{"compound": "pristine (001) facet of C54-type TiSi₂", "system": "surface Ti atom (bonded to 8 Si, and to Cl of the adsorbate; 0.1 Å above the adsorbate-free surface's top heavy atom) beside reacted SiH3Cl (split into SiH3 (on Si and Ti) and Cl (on Ti)), at a coverage of 0.64/nm²", "method": "r2SCAN+rVV10", "remark": "the thin slab distorts; the surface is metastable, as it has a lower form; other products may be lower", "length of the shortest titanium–silicon bond [Å]": 2.62, "longest Ti–Si bond length [Å]": 2.83, "Ti–Cl bond length to the adsorbate [Å]": 2.27}